crystal; symmetry; functional; remark; formation energy [eV/atom]
Ca2Ag; I4/mcm; r2SCAN-L; doubtful: it includes the strain energy of another functional's geometry; -0.21
triclinic C₁₈H₁₄O₂Se₂; P1̄; r2SCAN+D3(BJ); -; -0.04
tetragonal Fe₃GaCd₂; P4/mmm; GGA-PBEsol; -; 0.20
orthorhombic Sc₃RhIr₂Ge₃; Amm2; SevenNet-l3i5 (machine-learned potential); -; -0.97